DFT results

| formula | system | method | remark | nuclear quadrupole coupling constant C_Q of ¹⁷O [MHz] |
|---|---|---|---|---|
| a-InGaZnO4 at a low density of 5.53 g/cm³ | O atom (bonded to 2 In and 1 Zn; 3.96 Å from the defect) at an O vacancy holding one H (charge -1; as H on metal; the missing O was bonded to 3 In and 1 Zn; nearest metals In at 1.7 Å, Zn at 2.0 Å, In at 2.5 Å, In at 2.7 Å and In at 2.8 Å) | HSE06 on r²SCAN geometries | such values missed their lab check; a learned potential made the glass; it may ionize in a larger cell; metals trap two of the electrons, and in HSE06 such forms are almost never as stable as charge +1 | 5.30 |